interstitial O in amorphous InGaZnO4 (cooling rate of 270 × 10¹² K/s), at a site where it rests at charge 0 as a peroxide ion, with O bonded to Ga at 2.10 Å, In at 2.19 Å, Ga at 2.28 Å, and O bonded to In at 2.22 Å, In at 2.24 Å, Fermi level at the conduction band minimum, against ½O2 by HISS (remark: a learned potential made the glass; not checked against measurements, and a related check on crystals missed; one site in one model) -> formation energy (charge 0) 0.92 eV
CH3CH2CH2C/Ir(211) adsorption system by RPBE//rev-vdW-DF2 (remark: the same calculation in rev-vdW-DF2 missed its lab check) -> formation energy (against CH4(g) and H2(g)) 3.05 eV
O at an interstitial site in amorphous In-Ga-Zn oxide (In:Ga:Zn = 2:1:2 at. ratio), at a site where it rests at charge 0 as a peroxide ion, with O bonded to Zn at 1.99 Å, Zn at 2.05 Å, and O bonded to Ga at 2.10 Å, In at 2.24 Å, Zn at 2.25 Å, Fermi level at the conduction band minimum, against ½O2 by HSE06 (remark: a learned potential made the glass; not checked against measurements, and a related check on crystals missed; one site in one model) -> formation energy (charge 0) 0.85 eV, formation energy (charge -2) -0.54 eV
Ta(HF)(NH)F4 adsorbed on the nitrogen-terminated (10-11) face of epsilon-phase TaN by rev-vdW-DF2 (remark: this method missed its lab check; a bond is so stretched that an adsorbate may be little more than its pieces; some starts fell apart, so it may be short-lived) -> formation energy (against Ta(s), HF(g), NH3(g) and H2(g)) -8.83 eV
nitrogen vacancy near the interface between hexagonal BN and monolayer MoS2, 5.1 Å into the h-BN from interface 2, at a site bonded to 3 B, Fermi level at the VBM of monolayer MoS2, against N2 molecules by HSE06+D3(BJ) (remark: one site in one model; not converged with the cell's size; not checked against measurements) -> formation energy (charge +1) 5.42 eV
CuCp adsorbed on Cu(111) by optB88-vdW//rev-vdW-DF2 (remark: the same calculation in rev-vdW-DF2 missed its lab check) -> formation energy (against Cu(s), CH4(g) and H2(g)) 5.76 eV
NiCp adsorbed on Al/Ni-terminated NiAl(110) precovered with 1.8 Ni(Cp) per nm², 1.64 nm² cell by RPBE//rev-vdW-DF2 (remark: the same calculation in rev-vdW-DF2 missed its lab check on clean surfaces) -> formation energy (against Ni(s), CH4(g) and H2(g)) 6.46 eV
Ru(cyclo[CCHCHCHCH]) adsorbed on Ru(0001) precovered with 3.9 O per nm², 1.02 nm² cell by RPBE//rev-vdW-DF2 (remark: the same calculation in rev-vdW-DF2 missed its lab check on clean surfaces) -> formation energy (against Ru(s), CH4(g) and H2(g)) 8.22 eV, change in adsorption energy from the clean surface (positive if weaker) 1.03 eV
O vacancy near the interface of SiO2 on Si0.75Ge0.25(001) at the in-plane lattice constant of Si, 2.1 Å into the amorphous SiO2 from interface 2, at a site bonded to 2 Si, Fermi level at the VBM of Si0.75Ge0.25, against O2 molecules by HISS (remark: one site in one model; not checked against measurements) -> formation energy (charge +2) 9.04 eV, formation energy (charge +1) 8.53 eV, formation energy (charge 0) 6.50 eV
AlH3Cl adsorbed on Al/Ir-terminated IrAl(110) by rev-vdW-DF2 (remark: this method missed its lab check; a bond is so stretched that an adsorbate may be little more than its pieces) -> formation energy (against Al(s), HCl(g) and H2(g)) -3.79 eV
iPr-amd adsorbed on Si-terminated CoSi2(111), iPr-amd: N,N'-diisopropylacetamidinate by r2SCAN+rVV10//rev-vdW-DF2 (remark: the same calculation in rev-vdW-DF2 missed its lab check) -> formation energy (against CH4(g), NH3(g) and H2(g)) 5.83 eV
atomic Si adsorbed on Si-terminated MnP-type RhSi(011) (axes b < a < c) by r2SCAN+rVV10//rev-vdW-DF2 (remark: the same calculation in rev-vdW-DF2 missed its lab check) -> formation energy (against SiH4(g) and H2(g)) -0.46 eV
near-interface oxygen vacancy in a-Al2O3/a-In3GaZn2O8, 3.9 Å into the amorphous In3GaZn2O8 from interface 1, at a site bonded to 1 Ga + 2 In + 1 Zn, Fermi level at the VBM of amorphous In3GaZn2O8, against O2 molecules by r²SCAN (remark: one site in one model; a charge may be bound only by the small cell; not checked against measurements) -> formation energy (charge +1) 2.00 eV
Mo (molybdenum) (space group Im-3m), monovacancy, in a larger cell of 250 sites by RPBE (remark: the same calculation in r2SCAN missed its lab check on diffusion in compounds, but not in pure metals) -> formation energy 2.76 eV
Mo((CH3)3CN)(N(CH3)2) adsorbed on Si-terminated hexagonal MoSi2(10-11) by r2SCAN+rVV10//rev-vdW-DF2 (remark: the same calculation in rev-vdW-DF2 missed its lab check) -> formation energy (against Mo(s), CH4(g), NH3(g) and H2(g)) 3.81 eV
ZrC (zirconium(IV) carbide) (space group Fm-3m), neutral C vacancy defect, rich limits set by the pure elements or spontaneous vacancies, ignoring other compounds by RPBE on r2SCAN geometries (remark: not checked against measurements) -> formation energy (Zr-rich) 0.00 eV, formation energy (C-rich) 0.88 eV